First-principles data

LiBiPd2O4 in P4/nmm | r2SCAN | κL along a at 300 K (BTE, r2SCAN): 16.01 W/m-K | b-axis lattice thermal conductivity at 300 K from the Boltzmann transport equation with r2SCAN: 16.01 W/m-K | lattice thermal conductivity along the c axis at 300 K (BTE, r2SCAN): 7.16 W/m-K | phonon mean free path at 50% cumulative lattice thermal conductivity at 300 K (BTE, r2SCAN): 104.9 nm | r2SCAN-BTE orientationally averaged lattice thermal conductivity at 300 K in the isotopically pure limit: 13.59 W/m-K | r2SCAN BTE 4ph share of heat-carrying phonon scattering at T = 300 K: 5.1 %
Ca7Ga3N2 in Cmmm | r2SCAN | bulk modulus K: 49 GPa
Cs2TlMoF6 in Fm-3m | HSE06 | Δn at 193 nm (HSE06 bands): 0.000 | real part of the complex refractive index at 193 nm from HSE06 bands: 2.28
YBa5O6 in C2/m | rev-vdW-DF2 | mass per unit volume: 6.21 g/cm^3 | ΔE vs. competing phases: 17 meV per atom | density of states at the Fermi energy: 0.17 per eV per atom
Pb(OH)Cl in C2/m, (001) surface | r2SCAN+rVV10 | VBM depth below vacuum: 6.13 eV
thorium dodecaboride (ThB12) in Fm-3m | r2SCAN | shear modulus: 221 GPa | Young's modulus E: 504 GPa
In2Bi4S9 in P-3c1 | r2SCAN+rVV10 | bulk modulus K: 73 GPa
Ni3RhAl4 in P4/mmm | r2SCAN, from the Fermi surface | ⟨ωp⟩: 5.50 eV
Co5Ge in Cmmm | r2SCAN | heat of formation: 0.03 eV per atom
Mg3Se2S in Cc | r2SCAN | total magnetic moment per atom: 0.00 μB/atom
SnAg2SrS4 in I222 | r2SCAN | bulk modulus K: 42 GPa
Co2YGe2 in I4/mmm | r2SCAN+rVV10 | shear modulus: 76 GPa | Young's modulus E: 191 GPa
RuSmC2 in Cmcm | r2SCAN | heat of formation: -0.29 eV per atom
strontium scandate (SrSc2O4) in Pnma, temperature: 300, grain: 20, mass of: Sr, mass: 40.1 | Boltzmann equation in r2SCAN, with Sr's mass set to 40.1 | average lattice thermal conductivity at 300 K (BTE, r2SCAN) with the atomic mass of one element changed: 8.62 W/m-K | phonon thermal conductivity κph in the highest-κ direction at 300 K, from the Boltzmann equation with r2SCAN and a modified mass for one element: 12.93 W/m-K | smallest principal component of the lattice thermal conductivity tensor at 300 K from the Boltzmann transport equation with r²SCAN and a modified mass for one element: 6.28 W/m-K | κL,max/κL,min at 300 K (r²SCAN, BTE, mass of one element modified): 2.06 | κ_lat (avg., isotopically pure, 300 K, r2SCAN-BTE, mass of one element modified): 8.65 W/m-K | average phonon linewidth-to-frequency ratio at 300 K from the r2SCAN Boltzmann transport equation with the mass of one element modified: 1.61 %
ZrHo2CaN4 in I-4m2 | r2SCAN | mass per unit volume: 7.83 g/cm^3 | ΔE vs. competing phases: 87 meV per atom | density of states at the Fermi energy: 0.02 per eV per atom
WNb in Cmmm | the Boltzmann equation for a metal (on r2SCAN's electron-phonon coupling, with PBEsol's spin-orbit correction) | conduction-electron mean free path at 300 K calculated with r2SCAN plus any correction for spin-orbit interaction: 14.2 nm | r2SCAN electron-phonon resistivity at 300 K, SOC-corrected where applicable: 5.42 micro-ohm cm | r2SCAN resistivity of a square wire of width 8 nm at 300 K, including any spin-orbit correction: 13.8 micro-ohm cm | electron momentum relaxation time at 300 K (Drude model): 14.7 fs | ρ_max/ρ_min over directions (r2SCAN, SOC-corrected where applicable): 1.02 | phonon-limited resistivity at 300 K along the most conductive direction (r2SCAN, with any spin-orbit correction): 5.36 micro-ohm cm
W2VB4 (015) surface in Immm | r2SCAN | surface energy σ: 2.35 J/m^2
Re2Cr3InSe8 in R-3m | r2SCAN | maximum local magnetic moment: 3.35 μ_B | saturation magnetisation μ_0M_s: 0.00 T | energy of the lowest non-ferromagnetic order relative to the ferromagnetic state: -38 meV per magnetic atom
Sc3YS6 in P21/m | HSE06, with r2SCAN's spin-orbit correction | calculated photodiode band gap: 1.53 eV
Ba6In2O in R-3 | r2SCAN | average volume per atom: 40.0 Å^3/atom
SrMn2O9P2 in C2 | Boltzmann equation in r2SCAN+U | proportion of κ_lat due to intermode phonon tunnelling at 300 K (Boltzmann transport, r²SCAN+U): 13.29 % | r2SCAN+U BTE mode-averaged phonon linewidth normalized by frequency at 300 K: 2.61 %
Ni4Si in Cmmm | r2SCAN (remark: the magnetic order is undecided) | total magnetic moment per atom: 0.19 μB/atom
Sn2Ti3O10 in Cmm2 | HSE06 | calculated Eg (direct): 3.40 eV
GdHfB4 in P6/mmm | r2SCAN | maximum local magnetic moment: 7.07 μ_B | saturation magnetisation μ_0M_s: 0.00 T | absolute DOS spin polarization at EF: 0.00 % | energy of the lowest non-ferromagnetic order relative to the ferromagnetic state: -13 meV per magnetic atom